Simulation summary

Within TASK, cubic RhAg<sub>7</sub> (Fm-3m, cubic) is found to have a near-Fermi-level density of states (DOS, window half-width ≈ 0.4 eV) of 0.370 states/eV per atom. Within LDA, Hf<sub>Ti</sub> in cubic Ti<sub>4</sub>Cu<sub>3</sub>O<sub>12</sub> (Im-3, cubic) (1/8 substitution) is found to have a near-Fermi-level density of states (DOS, window half-width ≈ 0.4 eV) of 0.300 states/eV per atom. Within r²SCAN+rVV10, Ni3C (R-3c) is found to have a near-Fermi-level density of states (DOS, window half-width ≈ 0.4 eV) of 0.579 states/eV per atom. orthorhombic Sc<sub>3</sub>In<sub>5</sub> (Cmmm, orthorhombic) was studied in r²SCAN, where its near-Fermi-level density of states (DOS, window half-width ≈ 0.4 eV) equals 0.571 states/eV per atom. Within BLYP, Vac<sub>Ga</sub>[0] in hexagonal Zr<sub>10</sub>Ga<sub>3</sub>Sb<sub>3</sub> (P-62m, hexagonal) (32-atom supercell) is found to have a near-Fermi-level density of states (DOS, window half-width ≈ 0.4 eV) of 0.784 states/eV per atom. Within r²SCAN+rVV10, As<sub>Si</sub> (next to 3 Co and 6 Zr) in monoclinic ZrCoSi (P2<sub>1</sub>/m, monoclinic) (1/12 substitution) (remark: doubtful: the average over energy may be far from the value at the Fermi level itself, and can even change the other way) is found to have a near-Fermi-level density of states (DOS, window half-width ≈ 0.4 eV) of 0.664 states/eV per atom. Within r²SCAN-L, monoclinic TiMoW₄PtAl (No. 6) is found to have a near-Fermi-level density of states (DOS, window half-width ≈ 0.4 eV) of 0.898 states/eV per atom and a ΔE<sub>mix</sub> vs. Pmm2 TiMo<sub>5</sub>PtAl and Pmm2 TiW<sub>5</sub>PtAl of 0.464 meV atom⁻¹. B substituting for C in Hf2Nb2CN2 (C2) (1 in 5) was studied in r²SCAN+SOC, where its near-Fermi-level density of states (DOS, window half-width ≈ 0.4 eV) equals 0.416 states/eV per atom. Within HSE06, trigonal Zr<sub>6</sub>SnBi<sub>2</sub> (P31m, trigonal) is found to have a near-Fermi-level density of states (DOS, window half-width ≈ 0.4 eV) of 0.433 states/eV per atom. Within HSE06, Ni<sub>i</sub>[0] in orthorhombic TaNiTe<sub>2</sub> (Pmna, orthorhombic) (32-atom supercell) is found to have a near-Fermi-level density of states (DOS, window half-width ≈ 0.4 eV) of 0.324 states/eV per atom. Vac<sub>In</sub>[0] in tetragonal HfPd<sub>6</sub>In (P4/mmm, tetragonal) (32-atom supercell) was studied in r²SCAN+SOC, where its near-Fermi-level density of states (DOS, window half-width ≈ 0.4 eV) equals 0.609 states/eV per atom. Zr substituting for Y in Mg3Y3RhCuZn (P3) (1 in 9) was studied in BEEF-vdW, where its near-Fermi-level density of states (DOS, window half-width ≈ 0.4 eV) equals 0.784 states/eV per atom. O<sub>i</sub>[0] in tetragonal Ca<sub>5</sub>Sn<sub>2</sub>Sb (I4/mcm, tetragonal) (32-atom supercell) was studied in PBEsol, where its near-Fermi-level density of states (DOS, window half-width ≈ 0.4 eV) equals 0.314 states/eV per atom. Within HSE06, monoclinic TaNb<sub>2</sub>WMo<sub>4</sub> (P2/m, monoclinic) is found to have a near-Fermi-level density of states (DOS, window half-width ≈ 0.4 eV) of 0.474 states/eV per atom and a ΔE<sub>mix</sub> vs. P2/m TaNb<sub>3</sub>Mo<sub>4</sub> and P2/m TaW<sub>3</sub>Mo<sub>4</sub> of -7.169 meV atom⁻¹. Within r²SCAN, C<sub>i</sub>[0] in monoclinic MgPt<sub>2</sub>Si<sub>2</sub> (C2/m, monoclinic) (30-atom supercell) is found to have a near-Fermi-level density of states (DOS, window half-width ≈ 0.4 eV) of 0.251 states/eV per atom. rhombohedral Sc<sub>4</sub>Pd<sub>2</sub>CuGa (R-3m, rhombohedral) was studied in BEEF-vdW, where its near-Fermi-level density of states (DOS, window half-width ≈ 0.4 eV) equals 0.763 states/eV per atom. S<sub>Al</sub>[0] in orthorhombic Zr<sub>3</sub>AlS (Cmcm, orthorhombic) (30-atom supercell) was studied in LDA, where its near-Fermi-level density of states (DOS, window half-width ≈ 0.4 eV) equals 0.661 states/eV per atom. Within r²SCAN+rVV10, rhombohedral Sc<sub>3</sub>MnS<sub>6</sub> (R3, rhombohedral) is found to have a near-Fermi-level density of states (DOS, window half-width ≈ 0.4 eV) of 0.255 states/eV per atom, a spin polarisation of the electronic states near the Fermi level of 98.32 % and a largest atomic spin magnetic moment of 3.918 μ_B. tetragonal Ru<sub>4</sub>Au<sub>5</sub> (I4/mmm, tetragonal) was studied in HSEsol, where its near-Fermi-level density of states (DOS, window half-width ≈ 0.4 eV) equals 0.731 states/eV per atom. Within r²SCAN+SOC, Vac<sub>C</sub>[0] (site 2 of 3) in triclinic HfZr<sub>5</sub>C<sub>5</sub> (P-1, triclinic) (33-atom supercell) is found to have a near-Fermi-level density of states (DOS, window half-width ≈ 0.4 eV) of 0.309 states/eV per atom. cubic NiBiSe (P2<sub>1</sub>3, cubic) was studied in r²SCAN, where its near-Fermi-level density of states (DOS, window half-width ≈ 0.4 eV) equals 0.479 states/eV per atom. Ge<sub>Ga</sub> in tetragonal CaPtPdGa<sub>2</sub> (I-4m2, tetragonal) (1/10 substitution) was studied in WC, where its near-Fermi-level density of states (DOS, window half-width ≈ 0.4 eV) equals 0.473 states/eV per atom. Within HSE03, orthorhombic Mg<sub>3</sub>Au<sub>2</sub>Zn<sub>2</sub> (Cmmm, orthorhombic) (remark: doubtful) is found to have a near-Fermi-level density of states (DOS, window half-width ≈ 0.4 eV) of 0.239 states/eV per atom. Within HISS, Vac<sub>P</sub>[0] (next to 4 Mn) in tetragonal La<sub>2</sub>Mn<sub>3</sub>RhP<sub>4</sub> (P-4m2, tetragonal) (30-atom supercell) is found to have a near-Fermi-level density of states (DOS, window half-width ≈ 0.4 eV) of 0.308 states/eV per atom, a spin polarisation of the electronic states near the Fermi level of -4.61 %, a total magnetization of the cell of 38.3 μ_B and a largest atomic spin magnetic moment of 4.173 μ_B. Within PBEsol, Va<sub>Co</sub>[0] in tetragonal V<sub>2</sub>Co<sub>2</sub>Zn (P4/mbm, tetragonal) (30-atom supercell) is found to have a near-Fermi-level density of states (DOS, window half-width ≈ 0.4 eV) of 0.875 states/eV per atom. Ti<sub>Ta</sub> in CrB-type tantalum monoboride (1/14 substitution) was studied in BEEF-vdW, where its near-Fermi-level density of states (DOS, window half-width ≈ 0.4 eV) equals 0.200 states/eV per atom. Within PBEsol, Pd<sub>Pt</sub> (site 2 of 4) in tetragonal Pt<sub>9</sub>Zn<sub>2</sub>Sn (P4/mmm, tetragonal) (1/18 substitution) is found to have a near-Fermi-level density of states (DOS, window half-width ≈ 0.4 eV) of 0.709 states/eV per atom. Within PBEsol, Vac<sub>Se</sub>[0] (next to 1 Cr and 2 Nb) in a sheet of NbCr<sub>2</sub>Se<sub>6</sub> (27-atom supercell) is found to have a near-Fermi-level density of states (DOS, window half-width ≈ 0.4 eV) of 0.481 states/eV per atom, a spin polarisation of the electronic states near the Fermi level of 14.93 %, a total magnetization of the cell of 10.78 μ_B and a largest atomic spin magnetic moment of 2.482 μ_B. Vac<sub>Cu</sub>[0] (site 1 of 5) in monoclinic pentacopper silicide (Cu<sub>5</sub>Si) (Cm, monoclinic) (36-atom supercell) was studied in MS-B86bl, where its near-Fermi-level density of states (DOS, window half-width ≈ 0.4 eV) equals 0.303 states/eV per atom. Within r²SCAN, monoclinic La<sub>8</sub>Pt<sub>2</sub>Se<sub>2</sub>TeS<sub>3</sub> (C2/m, monoclinic) is found to have a near-Fermi-level density of states (DOS, window half-width ≈ 0.4 eV) of 0.668 states/eV per atom and a ΔE<sub>mix</sub> vs. Imma La<sub>4</sub>PtSeS<sub>2</sub> and Imma La<sub>4</sub>PtSeTe<sub>2</sub> of 19.32 meV atom⁻¹. Within BEEF-vdW, Vac<sub>Ni</sub>[0] in hexagonal Sr<sub>2</sub>NiCuSb<sub>2</sub> (P-6m2, hexagonal) (24-atom supercell) (remark: doubtful) is found to have a near-Fermi-level density of states (DOS, window half-width ≈ 0.4 eV) of 0.509 states/eV per atom. Within PBEsol, Bi<sub>i</sub>[0] in rhombohedral Mg<sub>2</sub>BiN (R-3m, rhombohedral) (28-atom supercell) is found to have a near-Fermi-level density of states (DOS, window half-width ≈ 0.4 eV) of 0.122 states/eV per atom.